TASK on r²SCAN geometries gives cubic SiC (3C, F-43m) with 6.25% of the carbon atoms replaced by thallium (3.0×10²¹ cm⁻³) (periodic array of neutral dopants, at the undoped r2SCAN lattice, no spin-orbit coupling) (remark: not checked against measurements; the valence band edge is ill-defined) a computed mean energy of the majority-spin Tl p level in the gap (above the valence band edge) of 1.58 eV, a computed bottom of the majority-spin Tl p level in the gap (above the valence band edge) of 1.04 eV, a computed top of the majority-spin Tl p level in the gap (above the valence band edge) of 2.08 eV, a filling of the majority-spin Tl p level in the gap of 85 % and a share on Tl of the majority-spin Tl p level in the gap of 32 %.